Calculated properties

According to r²SCAN molecular dynamics, the recoil ejection of H from the surface of fluorinated monoclinic HfO2(001), with 7.6 bridging F per nm², then modified (added HF: 0.9 per nm²) (individual trajectory of hydrogen recoiling perpendicularly outward from 0.04 Å below the slab's highest atom, initial kinetic energy 5.681 eV, 1 H–O bond to the surface, 0 K, 1.06 nm² cell) has a hydrogen height increase Δh at 1.79 fs of 0.53 Å, a hydrogen height increase Δh at 4.52 fs of 1.04 Å, a hydrogen height increase Δh at 9.25 fs of 1.54 Å and a hydrogen height increase Δh at 16.17 fs of 2.04 Å.